{"formula": "the reaction Al(N(CH3)2)2Cl* → Al(N(CH3)2)2* + Cl* on Al/Co-terminated CoAl(110)", "xc": "RPBE//rev-vdW-DF2", "remark": "this method puts whole depositions too far uphill", "energy change of the surface reaction, each species adsorbed on its own [eV]": 0.10}
{"formula": "Si(100)(2×1)-H, one H atop each dimer atom", "case": "etch step (*Si)SiF3 + HCl(g) → *SiH + SiClF3(g) (HCl breaking the last Si-Si back bond; once the site has reacted with 2 HF), lateral cell area of 1.18 nm²", "xc": "ωB97M-V//r²SCAN+rVV10", "remark": "not checked against measurements; other bonds change too; the product probably lies well above its usual form", "energy change of reaction, separated reactants to products after desorption [eV]": -0.01}
{"formula": "BH2OC(CH3)(CHC(CH3)(O))* → BHOC(CH3)(CHC(CH3)(O))* + H* on Ni(111)", "xc": "optB88-vdW//rev-vdW-DF2", "remark": "not checked against measurements", "energy change of the surface reaction, each species adsorbed on its own [eV]": -0.50}
{"formula": "SiHF* dissociation to SiH* + F* at the (110) surface of tungsten", "xc": "RPBE//rev-vdW-DF2", "remark": "not checked against measurements", "energy change of the surface reaction, each species adsorbed on its own [eV]": 0.33}
{"formula": "clean (111) surface of copper", "case": "reaction [C6H5S]* + Ru(EtCp)2 → EtCp* + [C6H5S]Ru(EtCp) (Ru(EtCp)2 = bis(ethylcyclopentadienyl)ruthenium) at a full inhibitor layer of benzenethiol (bound by PhSH → C6H5S* + ½ H2; 5.4 per nm²), less one molecule per cell,, lateral cell area: 1.48 nm²", "xc": "optB88-vdW//r²SCAN+rVV10", "remark": "not checked against measurements; the separated products may be too high", "ΔEr for non-interacting reactants going to non-interacting products [eV]": 2.36}
{"formula": "CCHCCHO* dissociation to CCHCCO* + H* at the (10-15) surface of ruthenium", "xc": "r²SCAN+rVV10//rev-vdW-DF2", "remark": "not checked against measurements", "energy change of the surface reaction, each species adsorbed on its own [eV]": 0.08}
{"formula": "SiOCH model surface of methylated a-SiO2 (2.8 Si-CH3/nm², 1.4 OH/nm²)", "case": "reaction O-H* + Ru(EtCp)(NC4H4) → O-Ru(NC4H4)* + EtCpH (Ru(EtCp)(NC4H4) = (ethylcyclopentadienyl)(pyrrolyl)ruthenium), lateral cell area: 1.45 nm²", "xc": "HSE06-D3(BJ)//r²SCAN+rVV10", "remark": "not checked against measurements; one patch of a glass that a learned potential made; the slab may have a lower form", "ΔE_rxn (separated reactants → adsorbed products) [eV]": 0.52, "ΔEr for non-interacting reactants going to non-interacting products [eV]": 2.28, "desorption energy of the gaseous by-product [eV]": 1.76}
{"formula": "amorphous HfO2 with 6.7 OH per nm², carrying the product of O-H* + MoO2Cl2 → O-MoO2Cl* + HCl", "case": "reaction MoO2Cl* + H2 → MoHOCl(OH)*, lateral cell area: 1.19 nm²", "xc": "HSE06-D3(BJ)//r²SCAN+rVV10", "remark": "not checked against measurements; one patch of a glass that a learned potential made", "ΔE_rxn (separated reactants → adsorbed products) [eV]": 0.22}
{"formula": "the reaction CH3CNCH2* → CH2CNCH2* + H* on Al-terminated θ-CuAl2(001)", "xc": "optB88-vdW//rev-vdW-DF2", "remark": "not checked against measurements; the surface itself rearranges", "energy change of the surface reaction, each species adsorbed on its own [eV]": -0.06}
{"formula": "the reaction SiH2Cl* → SiH2* + Cl* on Co/Si-terminated CoSi(100)", "xc": "r²SCAN+rVV10//rev-vdW-DF2", "remark": "not checked against measurements; the slab's lower magnetic state isn't used", "energy change of the surface reaction, each species adsorbed on its own [eV]": 0.08}
{"formula": "reaction Si3H8* → SiH3SiH2* + SiH3* on Si-terminated C54-TiSi2(111) precovered with 8.8 Br per nm²", "case": "simulation cell of 1.36 nm² in the surface plane", "xc": "optB88-vdW//rev-vdW-DF2", "remark": "not checked against measurements; the surface itself rearranges; the layer rearranges into a lower form than its reference; it may split as it lands; the layer rearranges into a higher form than its reference, and a lower one may exist; an adsorbed state may be short-lived; the layer has a lower arrangement that the search missed; the search may have missed a lower arrangement of the layer; may include a further rebuilding of the surface; the layer is metastable", "energy change of the surface reaction, each species adsorbed on its own [eV]": 1.07}
{"formula": "hydroxylated m-ZrO2(-111) surface (4.5 bridging OH/nm²)", "case": "reaction BuPO3H2* → BuPO3H2 at a full inhibitor layer of butylphosphonic acid (bound by BuPO3H2 + OH* → PC4H10O3* + H2O; 4.5 per nm²), lateral cell area: 1.33 nm²", "xc": "ωB97M-V//r²SCAN+rVV10", "remark": "r2SCAN+rVV10 missed its lab check on layers' densities and losses", "ΔE_rxn (separated products) [eV]": 2.40}
{"formula": "surface reaction SiO(ads) → O(ads) + Si(ads) on Al-terminated RuAl(100)", "xc": "optB88-vdW//rev-vdW-DF2", "remark": "not checked against measurements", "energy change of the surface reaction, each species adsorbed on its own [eV]": 0.09}
{"formula": "bare Pt(111)", "case": "reaction MoO2Cl2 → MoO2Cl* + Cl* at a full inhibitor layer of aniline (bound by aniline → aniline*; 1.8 per nm²), 1.67 nm² cell", "xc": "optB88-vdW//r²SCAN+rVV10", "remark": "not checked against measurements", "ΔE_rxn (separated reactants → adsorbed products) [eV]": -1.65}
{"formula": "elementary step CCHCHCO* + O* → CCCHCO* + OH* on Mo(110)", "xc": "optB88-vdW//rev-vdW-DF2", "remark": "not checked against measurements", "energy change of the surface reaction, each species adsorbed on its own [eV]": 1.25}
{"formula": "CH3C(O)O* dissociation to CH2C(O)O* + H* at the (0001) surface of cobalt", "xc": "RPBE//rev-vdW-DF2", "remark": "not checked against measurements", "energy change of the surface reaction, each species adsorbed on its own [eV]": 1.09}